DFT results

Task: estimate the PBEsol result for Pb substituting for Li in LiTaF6 (space group R-3) (1 in 4).
Answer: net spin moment of the cell 1 μB and largest spin moment on one atom 0.249 μB

Q: What does PBEsol give for Al1 Co1 Cu1 Ta1 (space group P4mm, #99)?
A: The density of states within about 0.2 eV of the Fermi level is 0.610 states/eV per atom, the mean Fermi velocity is 3.645 10⁵ m/s, the shear modulus (Hill average) is 86.73 GPa, the Young's modulus (Hill average) is 225.6 GPa, the elastic constant C11 is 269.9 GPa and the elastic constant C12 is 152.9 GPa.

Q: What does HSE06 give for a neutral vacant N site (next to 5 Ti and 1 Zr) in Hf1 N4 Ti4 Zr3 (space group Pm, #6) (cell size N_atoms = 24)?
A: The density of states within about 0.4 eV of the Fermi level is 0.403 states/eV per atom.

Task: estimate the TM result for neutral antisite Ni on the Te sublattice in In1 Ni5 Te1 (space group P4/mmm, #123) (28-atom supercell, referenced to the pure elements) (remark: doubtful: it includes the strain energy of another functional's geometry).
Answer: formation energy 2.39 eV